First-principles data

According to r2SCAN+rVV10, the etch step *GaCl2 + Cl2(g) → *GaCl2-Cl + Cl (on 1 P), where Cl is shared with Ga (Cl2 splitting its Cl-Cl bond; once the site has reacted with 2 Cl2) on bare GaP(110) (1.25 nm² cell) (remark: the molecule first splits at other atoms; the saddle covers only a later part of the step) has a Ga-Cl distance at the transition state (a bond that the reaction forms) of 2.71 Å and a scissile Cl–Cl bond length in the transition-state geometry of 3.56 Å.